1. Au self-diffusion in bulk fcc Au: DFT (r2SCAN) (remark: this method missed its lab check) migration barrier of the Au vacancy 0.51 eV, migration barrier of the Au self-interstitial 0.01 eV